Computed values

r2SCAN+rVV10 predicts that interstitial C in AgSn2Sb3 (space group Cc) has a ΔV_rel(C_i) of -1.3 Å^3 and a change in total cell magnetisation on addition of one carbon atom of 0.00 μB. r2SCAN predicts that NaCu3Sb2 (space group P-3m1) has an incompressibility of 48 GPa. PET-MAD corrected by r2SCAN, by classical dynamics at 300 K gives C49 zirconium disilicide (temperature: 1600) an α_L(300 K) from MD with a DFT-corrected MLIP of 10.2 ppm/°C. HSE06 gives pre-perovskite lead titanium oxide (space group I4/m) a calculated min. direct gap of 3.51 eV. r2SCAN predicts that the (10-17) Sc5SbSe4 surface (space group R-3m) has a specific surface energy of 0.62 J/m². r2SCAN+rVV10 predicts that ScSbSe3 (space group Pnma) has an incompressibility of 34 GPa. r2SCAN gives Sr2Ag3 (space group Cmcm) an E_surf for the lowest-energy termination of the most easily formed face of 0.39 J/m² and a WF of the most easily formed facet in its most stable termination of 2.52 eV. r2SCANh gives Sr3Zr4Sn(AsO4)8 (space group Cm) a calculated E_g of 4.74 eV. r2SCAN+rVV10 gives the (40-1) surface of In2Sn5Bi2 (space group C2/m) (remark: perhaps lowered by a distortion) a specific surface energy of 0.28 J/m². In experiments on Mo2N (phase not stated), the formation enthalpy is -19.5 kcal/mol, or -0.2819 eV/atom (298 K). r2SCAN predicts that dimolybdenum nitride (Mo2N) (space group P63/mmc) has a formation energy of -0.34 eV/atom. r2SCAN gives the (100) La2GaN3 surface (space group C2/c) a specific surface energy of 1.22 J/m². DD-RSH-CAM with spin-orbit coupling predicts that CaSnO3 (space group Pnma) has an offset of the lowest direct gap above the band gap calculated with DD-RSH-CAM of 0.00 eV. r2SCAN+rVV10 predicts that AgIn16Ga15Sb32 (space group I-4m2) has a calculated E_g of 0.00 eV. r2SCAN gives Rb2CdSnTe4 (space group I-42m) an ion-clamped dielectric constant (r²SCAN) of 6.28. r2SCAN predicts that the (321) Ac2InTe surface (space group Fm-3m) has a specific surface energy of 0.48 J/m². r2SCAN gives Pb2CdTeO6 (space group C2/c) an incompressibility of 113 GPa. r2SCAN+U predicts that Ca3Ni3(AsO4)4 (space group P21/c) has a shear modulus of 35 GPa and a Young's modulus E of 89 GPa. HSE06 predicts that K2Ga4O7 (space group P-31m) has a calculated E_g of 4.92 eV. r2SCAN gives La(HCO2)3 (space group R3m) a volumetric mass density of 3.28 g/cc, a decomposition energy (negative if stable) of 123 meV per atom and an energy of cohesion of 5.47 eV/atom. r2SCAN gives Pt5P2 (space group C2/c) a net magnetic moment μ of 0.00 μ_B/atom. HSEsol predicts that KAg7Mg16Al8Te32 (space group I-42m) has a calculated E_g of 2.60 eV. r2SCAN gives Re7Fe3 (space group P21) a formation energy of 0.08 eV/atom. HSE06 gives Ba6SrZr(BO3)6 (space group R-3) a calculated min. direct gap of 5.93 eV. r2SCAN gives Sr7GeTa32O88 (space group P312) an atomic volume of 13.1 Å3/atom. r2SCAN gives the (110) Fe5Pt surface (space group Cmmm) a specific surface energy of 2.45 J/m². LDA gives HfTi5N5 (space group C2/m) a net magnetic moment μ of 0.00 μ_B/atom. the study of a defect (r2SCAN+rVV10, against HSE06's band edges) predicts that Na on the Ba site in Ba3SiS5 (space group Pnma) has a formation energy of the defect with the Fermi level at mid-gap, under growth conditions that favour it of -0.51 eV. vdW-DF3-opt2 gives FeMo7S16 (space group P-6m2) a volumetric mass density of 4.87 g/cc, a decomposition energy (negative if stable) of 83 meV per atom and a DOS at the Fermi level of 0.12 per eV per atom. r2SCAN predicts that the (21-31) surface of CaPd2Au3 (space group P6/mmm) has a specific surface energy of 1.10 J/m². HSE06, as a correction to r2SCAN+rVV10 gives the (010) ZnIn2GeN4 surface (space group Pc) a HSE06-calculated ionization energy (IE) of 5.83 eV and an EA (HSE06, most stable surface) of 4.04 eV. r2SCAN gives Ca2ZnN (space group Cmcm) a net magnetic moment μ of 0.00 μ_B/atom. r2SCAN gives the (100) surface of Nd5Ni2Sb (space group I4/mcm) (no spin) an E_vac − E_F of 2.88 eV.